Calculated properties

Mo1 Zn3 (Pm-3m), neutral carbon in an interstitial position, 32-atom host supercell by r²SCAN+SOC -> DOS near E_F (about ±0.4 eV) 0.265 states/eV per atom
As1 Ga2 In1 N2 (Imm2), (0 1 0)-oriented surface, 5.4 Å slab by vdW-DF3-opt2 -> specific surface energy 1.03 J/m2
Ag1 Al3 As2 Te2 (P-4m2) by PBEsol -> electron band mass 0.38 m_0
Hf2 N5 Nb1 Zr2 (Imm2), (0 1 0)-oriented surface, 4.5 Å slab by PBEsol -> average distance from each atom to its closest neighbor 2.178 Å, height difference between the highest and lowest nuclei in the film 2.740 Å, minimum nearest-neighbour distance 2.116 Å
Au1 Ca2 Pd3 Si4 (P-4m2), substitutional indium impurity at the gold site, 1 out of 4 by HSE06 -> substitution energy 0.76 eV
O4 Si1 Ti1 (F-43m) by PBEsol+DMFT -> largest long-lived d-shell local moment in the paramagnetic state 0.051 μB, max. d-shell μ_inst 1.200 μB
B1 Pt2 (Fddd) by r2SCAN -> formation energy -0.27 eV/atom
TiMo4 (R-3m), (0001) surface, 13.6 Å film by PBEsol -> specific surface energy 3.12 J/m2